DFT results

r²SCAN-D4/SMD//B3LYP-D4 gives the Si-Si bond oxidation of SiH(OSiH3)2-SiH3 (cluster model of silicon's native oxide) by H2O2 with NH3 in aqueous solution (stepwise oxidation mechanism, with 3 additional explicit waters, etchant as a preformed complex at 1 M) (remark: this method missed its lab check; the change with temperature is unreliable; rough, as its top isn't a saddle) a lg(k/s⁻¹) per bond from Eyring theory at 80 °C and c(preassociated etchant) = 1 mol/L of 3.8.

r²SCAN+rVV10 gives the ligand transfer F* + TiCl4 → Cl* + TiFCl3, which hands Cl to a top La atom (originally bonded to 9 F; already with 2 Cl in place of as many F) on LaF3(0001) (1.33 nm² cell) (remark: other bonds change too) a ZPE correction to the activation energy from the adsorbed state of 0.00 eV, a ZPE correction to ETS (referenced to separated reactants) of 0.02 eV and a change in zero-point energy from the separated reactants to the separated products of 0.01 eV.